Computed values

[DFT-PBEsol] monoclinic MgNb₂O₆ [P2₁/c], neutral O self-interstitial (Oᵢ), 36-atom cell, from the pure elements: formation energy = 1.45 eV
[DFT-PBEsol] orthorhombic Li₃Ta₂NbCo₃Al₃ [Imm2]: volume = 12.8 Å³/atom